- HgTe (P4<sub>2</sub>/mnm), under biaxial strain of +1.5% in the (001) plane: DFT (LDA) min. optical phonon freq. at Γ (imag. as negative) 15.72 cm^-1
- Al<sub>3</sub>GaInSb<sub>5</sub> (Imm2): PET-MAD-S 1.6 (machine-learned potential) min. optical phonon freq. at Γ (imag. as negative) 39.14 cm^-1
- Cd<sub>2</sub>Ca<sub>3</sub>P<sub>4</sub> (C2/m): DFT-PBEsol min. optical phonon freq. at Γ (imag. as negative) 79.95 cm^-1
- AlSrNaH<sub>6</sub> (F-43m), under +3% shear between [001] and [110]: DFT-PBEsol min. optical phonon freq. at Γ (imag. as negative) 116.8 cm^-1, ⟨ε<sub>∞</sub>⟩ 4.137, n<sub>avg</sub> (long-wavelength limit, mean over directions) 2.034
- SnIn<sub>5</sub>Sb<sub>3</sub>Te (P1), -1.2% axial strain in the [010] direction: PET-OMat-S (machine-learned potential) min. optical phonon freq. at Γ (imag. as negative) 40.12 cm^-1
- TiZrHfS6 (P3m1), +1.5% uniaxial strain along [11-20], other dimensions held: r²SCAN+D3(BJ) min. optical phonon freq. at Γ (imag. as negative) 18.55 cm^-1
- Rb2PdF5 (P4/mmm), at 5 GPa: DFT-r2SCAN min. optical phonon freq. at Γ (imag. as negative) 73.62 cm^-1
- Al<sub>4</sub>InP<sub>3</sub>As<sub>2</sub> (R3m), at p = 4.5 GPa: DFT-PBEsol min. optical phonon freq. at Γ (imag. as negative) 42.21 cm^-1, ⟨ε<sub>∞</sub>⟩ 9.080, n<sub>avg</sub> (long-wavelength limit, mean over directions) 3.013, linear birefringence (e-ray index minus o-ray index) 0.024
- InPt<sub>2</sub>Zn (Pmm2), under biaxial strain of +0.5% in the (010) plane: DFT-r2SCAN min. optical phonon freq. at Γ (imag. as negative) 48.48 cm^-1
- NbO (Pm-3m), +1% strain along [111], no Poisson relaxation: DFT-PBEsol min. optical phonon freq. at Γ (imag. as negative) 157.8 cm^-1
- L10 CuAu, -1% axial strain in the [110] direction: DFT-PBEsol min. optical phonon freq. at Γ (imag. as negative) 139.8 cm^-1
- PtSeTe (P3m1): r²SCAN+rVV10 min. optical phonon freq. at Γ (imag. as negative) 133.0 cm^-1